Simulation summary

[rev-vdW-DF2] W_Ta in TaSi2(10-12) (Si-terminated, site depth 4.2 Å): distance from W to the nearest Ta = 3.19 Å